First-principles data

Crystal  Symmetry  System  Functional  Computed Eg [eV]
antiperovskite Co3CuN  -  -  PBEsol  0.0
Al4N2PSb  Cm, monoclinic  -  vdW-DF-cx  0.0
Sc2Co3Ir3B4  P6/mmm  +3.38% shear strain between [1-100] and [0001]  r2SCAN  0.0
BeAs2 (beryllium arsenide)  C2/c, monoclinic  at 4 GPa  HSE06  1.0